Simulation summary

optB86b-vdW run on 5-layer stack of BN in Ab Bc Ca Ac Ca stacking, stacking written from the bottom layer up, anion sites capitalized (remark: not checked against measurements) finished: lattice const. (fixed to the 1L value) = 2.510 Å, binding energy per pair of adjacent layers = 25.44 meV Å⁻², change in electrostatic potential from the bottom vacuum to the top vacuum = 289.5 mV, 2D polarization P_z (+z upward, normal to the layers) = 2.563 pC/m
DFT-LDA run on 5-layer stack of WS2 in AbA CaC AcA CaC AcA stacking, stacking written from the bottom layer up, anion sites capitalized (remark: not checked against measurements) finished: lattice const. (fixed to the 1L value) = 3.131 Å, change in electrostatic potential from the bottom vacuum to the top vacuum = 79.1 mV, 2D polarization P_z (+z upward, normal to the layers) = 0.700 pC/m